(111) fluorite-type titanium(II) hydride surface, t_film = 7.6 Å by LDA (remark: doubtful: the average over energy may be far from the value at the Fermi level itself, and can even change the other way) => DOS near EF (about ±0.2 eV) 0.765 states/eV per atom
lanthanum rhodium palladium phosphide LaRhPdP₂ in P4/nmm, (100) face, t_film = 4.2 Å by TM => DOS near EF (about ±0.2 eV) 0.858 states/eV per atom
Cu7Al3 in C2/m by PBEsol => DOS near EF (about ±0.2 eV) 0.266 states/eV per atom
Fe-Ir-Ni compound Fe₂Ir₅Ni₂, (001)-oriented film, film thickness ~11 Å, plane indexed on the ordered lattice, Cu replacing the outermost Fe atoms by vdW-DF-C09 => DOS near EF (about ±0.2 eV) 1.218 states/eV per atom, spin polarization near EF 1.20 %, max. atomic spin moment ms 2.375 μB
Ti-Ta-Ru-Cu compound Ti₄TaRu₃Cu₂ in R3m, (11-20) face, t_film = 6.5 Å by r²SCAN => DOS near EF (about ±0.2 eV) 0.840 states/eV per atom
cesium cobalt phosphide CsCo₂P₂ in I4/mmm by MGGAC => DOS near EF (about ±0.2 eV) 0.476 states/eV per atom
Ni-Zn compound Ni₄Zn in I4/m, (101) face, t_film = 8.9 Å by HSE06 => DOS near EF (about ±0.2 eV) 0.245 states/eV per atom, spin polarization near EF 10.37 %, max. atomic spin moment ms 0.945 μB
Sr-Mg-In compound Sr₅MgIn₄ in P4/mmm, (110) face, t_film = 8.6 Å by r²SCAN => DOS near EF (about ±0.2 eV) 0.791 states/eV per atom